Computed values

When N on P's site next to interstitial H in zinc-blende InP [F-43m] (charge 0, spin 1/2, about C3v symmetry, nucleus: P with 4 In at 2.56 to 2.57 Å, 8.77 Å from the atom with the most spin, mean of 6 alike) is calculated with PBEsol on HSE06 geometries (remark: the isotropic part lacks core polarization; in a test radical the isotropic part was over 25% off the all-electron value), the isotropic hfcc a(³¹P) is 10.7 MHz and the dipolar ³¹P hyperfine coupling T (A∥ = A_iso + 2T) is 0.78 MHz.

When the Fᵢ-S_{Si} associate in diamond cubic elemental silicon [Fd3̄m] (charge 0, spin 1/2, about Cs symmetry, nucleus: Si with 4 Si at 2.36 to 2.37 Å, 8.06 Å from the atom with the most spin) is calculated with r2SCAN on HSE06 geometries (remark: probably depends on the cell's size; sensitive to the k-mesh), the net unpaired spin inside the atomic Voronoi polyhedron is 0.007 electrons.

When gaseous YH(OiPr)2 (name: hydridodiisopropoxoyttrium) is calculated with binary-encounter-Bethe (BEB) theory on Hartree-Fock orbitals with an ωB97M-V threshold (remark: not checked against measurements), the peak total electron-impact ionisation cross-section is 23.2 Å² and the E(σ_max) for electron-impact ionization is 78 eV.

We ran hybrid DFT (HSE06) on Ga_Al point defect close to the interface of amorphous Al₂O₃ on amorphous InGaZn₄O₇ (5-coordinated site (all O) in amorphous Al₂O₃, 1.8 Å away from interface 2) (remark: one site in one model; shallow levels aren't counted) and found that its stable charge state at the VBM of amorphous InGaZn₄O₇ is 2 e and its most stable charge state when EF lies at the CBM of a-InGaZn₄O₇ is 0.00 e.

We ran DFT (r2SCAN) on V_O near the interface of orthorhombic HfO₂ with its (100) face on amorphous Al₂O₃ (0.8 Å from interface 1 on the o-HfO₂ side, site with 1 Al and 2 Hf neighbours) (remark: one site in one model; the same calculation in HSE06 missed its lab check) and found that its thermodynamic transition level (+2/+1) with respect to the valence band maximum of orthorhombic HfO₂ is 3.69 eV and its thermodynamic transition level (+1/0) with respect to the valence band maximum of orthorhombic HfO₂ is 3.91 eV.

We ran DFT (r2SCAN) on a Ga atom (bonded to 4 O; 2.92 Å from the defect) at interstitial H (charge -1; as a hydroxyl; nearest metals Ga at 2.4 Å, Ga at 2.6 Å, Ga at 2.8 Å, Ga at 2.9 Å and Ga at 3.1 Å) in amorphous Ga-Zn oxide (Ga:Zn = 2:1) (remark: such values missed their lab check; a learned potential made the glass; metals trap two of the electrons; the sign means little, as η is near 1) and found that its ⁷¹Ga quadrupole coupling C_Q (eQV_zz/h) is 14.3 MHz and its asymmetry ηQ of the quadrupole coupling tensor is 1.

We ran r2SCAN+rVV10 on one Ne atom in Ga₂O₃ in non-crystalline form (lowest-energy solute site in one amorphous cell, centred 2.72 Å from the nearest atom of the solute-free host, minimum solute–host separation r(Ne–O) = 2.78 Å) (remark: not checked against measurements; a learned potential made the glass) and found that its dissolution energy (referenced to the free gas, negative if favorable) is -0.11 eV and its zero-point correction to the dissolution energy is 0.02 eV.

When the reaction Ru(Cp)* → Ru(cyclo[CCHCHCHCH])* + H* on Al/Ru-terminated RuAl(110) is calculated with harmonic transition-state theory on RPBE//rev-vdW-DF2 (remark: an adsorbate's ring lies on the surface, and has nearly left its metal), the log₁₀(k_−1/s⁻¹), reverse step, per site with θ = 1 for each reacting adsorbate, T = 300 °C is 6.7.

We ran r2SCAN on HSE06 geometries on the Ca_{Ga}-B_{Ga} associate in wurtzite gallium mononitride [P6₃mc] (charge 0, spin 1/2, about Cs symmetry, nucleus: N with 4 Ga at 1.94 to 1.95 Å, 2.99 Å from the atom with the most spin, mean of 2 alike) (remark: in a test radical the isotropic part was over 25% off the all-electron value) and found that its ¹⁴N isotropic hyperfine coupling constant is 5.43 MHz and its axial part b of the ¹⁴N hyperfine interaction (A∥ = a_iso + 2b) is 3.05 MHz.

We ran transition-state theory on r2SCAN+rVV10 on a lone Sn adatom on stepped Cu(111) at the B step (triangular microfacet) (remark: this method missed its lab check on barriers) and found that its step-down hop rate per path at 25 °C is 380 s⁻¹, its step-down hop rate per path at 100 °C is 30000 s⁻¹, its step-down hop rate per path at 250 °C is 4.4e+06 s⁻¹ and its step-down hop rate per path at 400 °C is 7e+07 s⁻¹.

When Al on Si's site next to B on Si's site in α-quartz SiO2 [P3221] (in its lowest form at each charge) is calculated with DD-r2SCAN (remark: the supercell may bias an open shell's anisotropy; not checked against measurements), the change in formation energy per unit tensile biaxial strain in the (001) plane for charge state -1 with the Fermi level at the valence band maximum is -5 meV/%, the lowest slope of formation energy vs. tensile strain among defect orientations, uniaxial stress along [100], charge -1, Fermi level at the valence band maximum is -34 meV/% and the strain coefficient of the formation energy (tension positive) for uniaxial loading along [100] with free lateral relaxation, most positive over orientations, charge -1, Fermi level at EV is 32 meV/%.

We ran r2SCAN on r2SCAN+rVV10 geometries on 2H-MoTe₂ (P63/mmc) substitutionally doped with niobium to 2.6×10²⁰ cm⁻³ (2% of the molybdenum sites) (layered bulk, neutral dopants in a periodic supercell, undoped r2SCAN+rVV10 lattice parameters, without SOC) (remark: not checked against measurements; the sampled k-points may miss some valleys) and found that its valence band maximum relative to the Fermi level in the undoped crystal with the same hole density and a uniform neutralising background is 0.096 eV.

When V_{Ge} in rutile germanium(IV) oxide [P4₂/mnm] (spin magnetic moments of 1 and 0 μB in charge states -3 and -4, respectively) is calculated with DFT (r2SCAN) (remark: this method missed its lab check), the (4-/3-) thermodynamic transition level above the valence band edge is 1.29 eV and the (4-/3-) thermodynamic transition level below the conduction band edge is 1.22 eV.

When an O atom (neighbours In at 2.13 Å (which has 4 O), In at 2.13 Å (5 O), Zn at 2.17 Å (4 O), In at 2.27 Å (5 O); 2.28 Å from the defect) at an O vacancy (charge +2; the missing O was bonded to 3 In and 1 Ga; nearest metals In at 2.4 Å, In at 2.6 Å, Ga at 2.7 Å, In at 3.0 Å and Zn at 3.6 Å) in low-density amorphous structure of InGaZnO₄ at 4.75 grams per cubic centimetre is calculated with r2SCAN with half a core hole (remark: such values missed their lab check; a learned potential made the glass; the structure isn't a minimum in HSE06; includes a lasting rearrangement of the glass), the O K-edge NEXAFS onset shift referenced to the same atom without the defect is -0.31 eV and the change in oxygen K-edge X-ray absorption centroid energy from that of the same atom without the defect is -0.45 eV.

We ran B2GP-PLYP-D3(BJ)//ωB97X-D3(BJ) on the gas-phase ion-pair formation e⁻ + AsH(NEtMe)2 → AsH(NEtMe)⁻ + NEtMe⁺ (rearranged) + e⁻ (remark: not checked against measurements) and found that its thermodynamic threshold energy at 0 K is 6.59 eV.

When single Ca atom on freestanding monolayer 1H-MoSe₂ with a V_Mo defect is calculated with RPBE on r2SCAN+rVV10 geometries (remark: the same calculation in r2SCAN+rVV10 missed its lab check), the −ΔE_ads at the most stable site, relative to the free atom is 4.92 eV, the saddle-point energy for permeation relative to the free atom is -2.95 eV, the most favorable site energy, adatom on the perfect sheet as reference is -4.48 eV and the energy relative to an adatom on the pristine sheet at the transition state for passing through is -2.51 eV.

We ran RPBE ΔSCF on r2SCAN+rVV10 geometries on a C atom (in C5H16NSi2; bonded to 3 H and Si; one of 5 alike) of reacted SiMe3(NHSiMe3) (split into C5H16NSi2 (on Co) and CH3 (on Co)) on uncovered (0001) face of cobalt (surface concentration Γ = 0.68 nm⁻²) (remark: its lab check passed, but had no case like this; other products may be lower) and found that its C 1s core-level binding energy relative to EF (calibrated against one experimental peak) is 283.77 eV.

We ran PBE0-D3(BJ)//ωB97X-D3(BJ) on the gas-phase ligand exchange MoO(CH3)3Cl + Al(CH3)3 → MoO(CH3)4 + Al(CH3)2Cl (remark: not checked against measurements) and found that its molar reaction enthalpy ΔrH at T = 298 K is 4.2 kJ/mol.

We ran DFT (r2SCAN) on the La_{Hf}-C_{O} associate in ferroelectric orthorhombic hafnium(IV) oxide (ground-state structure at each charge state q) (remark: not checked against measurements) and found that its lowest principal elastic dipole moment at charge -1 and EF = Ev (positive sign: defect expands the lattice) is 15.7 eV, its middle eigenvalue of the elastic dipole tensor, charge state -1, EF at the valence band maximum (positive for lattice expansion) is 20.9 eV and its P_max(q = -1, EF = E_VBM), largest eigenvalue of the elastic dipole tensor (positive = expansion) is 33.9 eV.

We ran rev-vdW-DF2 on the reaction Ru(Me-amd)2(CO)2* + H* → Ru(Me-amd)(CO)2* + HMe-amd* on Ru(0001) (HMe-amd: N,N'-dimethylacetamidine, Me-amd: N,N'-dimethylacetamidinate) (remark: this method missed its lab check; the saddle is only one stage's, and another may be higher; the barrier may be far too high, as the path may not begin at the reactant's lowest pose; DFT didn't follow the whole path) and found that its transition-state energy relative to the separately adsorbed reactants is 1.87 eV.

When an unsupported (112) nanosheet comprising 8 cationic layers of t-ZrO₂ (P42/nmc) (hkl in the 3.6 × 3.6 × 5.2 Å cell setting, NH-for-O substitution at 1 per 37 Å² on each face) is calculated with r2SCAN+rVV10 (remark: not checked against measurements), the specific surface energy (mean of both faces, relative to the crystal and free NH3 and H2O at 0 K) is 2.31 J m-2 and the energy with respect to the bulk monoclinic (P21/c) phase and isolated NH₃ and H₂O molecules at 0 K is 726.1 meV per cation.

We ran r2SCAN with a full core hole on an O atom (neighbours Ga at 1.82 Å (which has 4 O), Zn at 1.93 Å (5 O), In at 2.21 Å (6 O)) in amorphous multicomponent oxide with In, Ga and Zn cations in a mole ratio of 1:1:2 (quenched sample no. 6, free of defects, convolved with a 1 eV broadening function, energies calibrated on the observed peak of ZnO) (remark: not checked against measurements; a learned potential made the glass) and found that its O K-edge XAS peak cross-section (1st of 2 peaks) is 1.01 Mb and its O K-edge absorption cross section at the 2nd of 2 peaks is 0.88 Mb.

When a vanadium-on-Sn substitution in cassiterite (tin(IV) oxide) (charge 0, spin 1/2, about D2h symmetry, nucleus: Sn with 6 O at 2.06 to 2.08 Å, 3.7 Å from the atom with the most spin, mean of 4 alike) is calculated with hybrid DFT (HSE06) (remark: the isotropic part lacks core polarization), the smallest-magnitude ¹¹⁹Sn A-tensor principal component is -77.2 MHz, the intermediate-magnitude principal component of the tin-119 hyperfine interaction is -77.4 MHz and the principal ¹¹⁹Sn hyperfine coupling constant of largest magnitude is -86.2 MHz.

When a Ga atom (bonded to 4 O; 3.72 Å from the defect) at an O vacancy holding two H (charge 0; as two H on metals; the missing O was bonded to 1 Ga and 3 Zn; nearest metals Zn at 1.6 Å, Ga at 2.0 Å, Zn at 2.2 Å, Zn at 2.3 Å and Ga at 3.3 Å) in amorphous Ga-Zn mixed oxide with a molar Ga-to-Zn ratio of 1:5 is calculated with LAK on r2SCAN geometries (remark: such values missed their lab check; a learned potential made the glass), the ⁷¹Ga quadrupole coupling C_Q (eQV_zz/h) is -17.3 MHz.